DFT results

formula, symmetry, case, observed, method, remark, computed band gap [eV]
InGaAlAs3, #31, -, -, HSE06@PBE, -, 1.45
ordered Mg0.5Zn0.5O, #156, biaxially strained by +0.5% in the (0001) plane, Mg0.5Zn0.5O (alloy): band gap = 4.5 eV (film), HSE06@PBE, -, 3.29
ZrS3, #11, constrained to the TiS3 lattice, "unstrained ZrS3 (ZrSe3 type, P21/m): optical gap = 2.2 eV (optical absorption)", GW (G0W0@PBE), "doubtful: the step to a band edge, which was taken from another method's bands, may not hold here", 0.83
ordered Ge0.25Si0.75O2, #5, -, -, HSE06@PBE, -, 6.74
HfZr2TiO8, #21, biaxially strained by +2% in the (001) plane, -, HSE, -, 4.60
monoclinic HfO2, #14, -, "band gap = 6.0 eV (monoclinic, approximate)", revPBE, -, 4.15
AlGa5Se6, -, sheet, -, HSE06@PBE, -, 2.70
In2GaAlO6, #146, sheared by +4.5% between the [11-20] and [1-100] axes, -, GGA-PBEsol, -, 2.07